Simulation summary

At the GFN1-xTB (tight binding) level, orthorhombic WS₃ in Imma (+2% biaxial strain in the (010) plane, other dimensions held) shows a density of states within about 0.2 eV of the Fermi energy of 0.517 states/eV per atom, a strain energy per atom of 9.745 meV/atom and an average in-plane normal stress (+ tensile, − compressive) of 3.646 GPa.
According to DFT-PBEsol, fluorite-type PtSn₂ has a density of states within about 0.2 eV of the Fermi energy of 0.338 states/eV per atom, a Fermi-surface average of vF of 9.037 10⁵ m/s, a Voigt–Reuss–Hill shear modulus of 26.99 GPa, an E_Hill of 74.70 GPa, an elastic stiffness constant C11 of 151.3 GPa and an elastic stiffness constant C12 of 85.48 GPa.